We ran a mean-field microkinetic model on rev-vdW-DF2 (worse than guessing on published processes) on thermal atomic layer deposition of Mo on Mo(110) from Mo(C6H6)2 and (CH3)3CNH2, with Mo(C6H6)2 dosed first (doses: 10 Pa for 2 s then 100 Pa for 10 s, with 5 s purges) (remark: this model missed its lab check; the model has no sink for the precursor's carbon, so any that stays limits growth; no growth of Mo, with solid C favoured; that may be false, as this functional puts deposition too far uphill; the precursor alone deposits more if its residues can form a compound) and found that its net Mo growth per cycle (400 °C) is 0.00 atoms/nm².